Computed values

With transition-state theory on rev-vdW-DF2//r2SCAN+rVV10, we obtain for tricarbonyl(1,3-cyclohexadiene)ruthenium adsorbed on a full inhibitor layer of (dimethylamino)trimethylsilane (bound by SiMe3(NMe2) + H* → SiC3H9* + C2H7N; 0.7 per nm²) on amorphous SiO₂ with a methylated surface, used as a model of SiOCH, having 2.8 Si-CH₃ and 1.4 OH per square nanometer (1.45 nm² cell, gas at 10 Pa) (remark: not checked against measurements; one patch of a glass that a learned potential made; the slab may have a lower form; with estimated vibrations) a common logarithm of the fraction of sites occupied by the intact molecule at equilibrium at 250 °C, disregarding reactions of -9.4.